Simulation summary

Within PET-MAD-S 1.6 (machine-learned potential), an atomically thin sheet of ZrSnSe4 (under an in-plane biaxial strain of -1.5%) is found to have an energy relative to the unstrained structure of 4.641 meV atom⁻¹ and an average in-plane stress σ2D (+ tensile, − compressive) of -1.193 N/m.
Within PET-OMat-S (machine-learned potential), hexagonal MgCo6Ge3Si3 [P-6m2, No. 187] ((0001) biaxial strain, ε = +1.2%) is found to have an energy relative to the unstrained structure of 3.481 meV atom⁻¹ and an avg. in-plane stress (+ = tension) of 3.604 GPa.
Within rigid-ion Morse (force field), orthorhombic MgCoGeO4 [Imma, No. 74] ((010) biaxial strain, ε = +1%) is found to have an energy relative to the unstrained structure of 1.904 meV atom⁻¹ and an avg. in-plane stress (+ = tension) of 2.893 GPa.
Within DFT-LDA, cubic nickel monoxide [Fm-3m, No. 225] ((001) biaxial strain, ε = +1.5%) (remark: not the ground state; doubtful) is found to have an energy relative to the unstrained structure of 4.003 meV atom⁻¹ and an avg. in-plane stress (+ = tension) of 4.383 GPa.
tetragonal Hf2SnSiO8 [I-4m2, No. 119] (+2.4% strain applied along the [110] axis) was studied in DFT (PBE), where its energy relative to the unstrained structure equals 2.805 meV atom⁻¹ and its uniaxial stress (+ tensile, − compressive) equals 3.120 GPa.
ilmenite-type LN ((0001) biaxial strain, ε = -2.4%) was studied in DFT (PBE), where its energy relative to the unstrained structure equals 12.87 meV atom⁻¹ and its avg. in-plane stress (+ = tension) equals -7.274 GPa.
orthorhombic GaAl4P3As2 [Imm2, No. 44] ((001) biaxial strain, ε = +1%) was studied in CHGNet 0.3.0 (machine-learned potential), where its energy relative to the unstrained structure equals 0.661 meV atom⁻¹ and its avg. in-plane stress (+ = tension) equals 0.457 GPa.
Within PBE+D3(BJ), trigonal Sn2S3Se [P3m1, No. 156] ((0001) biaxial strain, ε = +1%) is found to have an energy relative to the unstrained structure of 1.784 meV atom⁻¹ and an avg. in-plane stress (+ = tension) of 1.330 GPa.
trigonal CdZnS2 [P3m1, No. 156] ((11-20) biaxial strain, ε = +4.5%) was studied in MACE-MPA-0+D3(BJ) (machine-learned potential), where its energy relative to the unstrained structure equals 29.53 meV atom⁻¹ and its avg. in-plane stress (+ = tension) equals 4.678 GPa.
Within DFT-LDA, trigonal Mo2S3Te [P3m1, No. 156] (+0.75% strain applied along the [0001] axis) is found to have an energy relative to the unstrained structure of 0.129 meV atom⁻¹ and a uniaxial stress (+ tensile, − compressive) of 0.407 GPa.
Within MACE-MPA-0 (machine-learned potential), Ga4Al2P5Sb [Cm] (+1.6% biaxial strain in the (010) plane, other dimensions held) is found to have an energy relative to the unstrained structure of 6.441 meV atom⁻¹ and an avg. in-plane stress (+ = tension) of 2.816 GPa.
cubic Ba4Bi3 [I-43d, No. 220] ((111) biaxial strain, ε = -1.5%) was studied in CHGNet 0.3.0 (machine-learned potential), where its energy relative to the unstrained structure equals 1.429 meV atom⁻¹ and its avg. in-plane stress (+ = tension) equals -0.319 GPa.
orthorhombic Rh2Co4CuAl7 [Amm2, No. 38] (+5.4% shear, axes [100] and [010]) was studied in MACE-MPA-0 (machine-learned potential), where its energy relative to the unstrained structure equals 13.81 meV atom⁻¹ and its shear stress component equals 6.636 GPa.
rock-salt ScN [Fm-3m] (+3% biaxial strain in the (001) plane, other dimensions held) was studied in DFT (PBE), where its energy relative to the unstrained structure equals 28.18 meV atom⁻¹ and its avg. in-plane stress (+ = tension) equals 12.15 GPa.
Within rigid-ion Morse (force field), BaCaTi2O6 [Pmm2] (+1.5% uniaxial strain along [010]) (remark: doubtful) is found to have an energy relative to the unstrained structure of 1.313 meV atom⁻¹ and a uniaxial stress (+ tensile, − compressive) of 2.248 GPa.
Within DFT (PBE), orthorhombic MgGaAlO4 [Imma, No. 74] ((001) biaxial strain, ε = -2%) is found to have an energy relative to the unstrained structure of 6.096 meV atom⁻¹ and an avg. in-plane stress (+ = tension) of -4.701 GPa.